HfTiWVO8 [Pm] by DFT (PBEsol) -> average distance from Ti to its 5 nearest neighbors 1.896 Å, average distance from W to its 5 nearest neighbors 1.929 Å
monoclinic ordered PbBiFeZr0.5Ti0.5O6 [C2] by r2SCAN meta-GGA (remark: not the ground state) -> average distance from Ti to its 5 nearest neighbors 1.928 Å, average distance from Zr to its 5 nearest neighbors 2.046 Å
ZrTi2GeO8 [Pm] by r2SCAN meta-GGA -> average distance from Ti to its 5 nearest neighbors 1.904 Å